| Compound | System | Functional | Remark | net Mo loading per cycle at T = 300 °C [atoms/nm²] |
|---|---|---|---|---|
| thermal ALD of molybdenum on Mo(110) with Mo(CH₂CHCH₂)₄ as the precursor, followed by O₂ and then CH₃OH | doses: 10 Pa for 2 s then 100 Pa for 10 s then 100 Pa for 10 s, with 5 s purges | a mean-field microkinetic model on rev-vdW-DF2 (worse than guessing on published processes) | this model missed its lab check; the precursor already loosens a ligand as it lands; the model has no sink for the precursor's carbon, so any that stays limits growth; saturation is unsure, as dense layers rebuild the surface; no growth of Mo; that may be false, as this functional puts deposition too far uphill; not yet steady | 0.092 |